Computed values

OFR2 predicts that RuNiF6 (P312, no. 149) has an electronic DOS in a window of about ±0.2 eV centered on the Fermi energy of 0.605 states/eV per atom, a spin polarisation near the Fermi level of -100 % and a highest spin magnetic moment among all atomic sites of 1.710 μ_B.

GGA-PBEsol predicts that Pd3Ag5 (P2/m, no. 10) has an electronic DOS in a window of about ±0.2 eV centered on the Fermi energy of 0.391 states/eV per atom, a G_VRH of 46.74 GPa, a Hill Young's modulus EH of 126.8 GPa, a Poisson's ratio νH in the Hill approximation of 0.356, a longitudinal acoustic velocity (polycrystalline average) of 4.304 km/s and a transverse elastic wave velocity in the polycrystal of 2.033 km/s.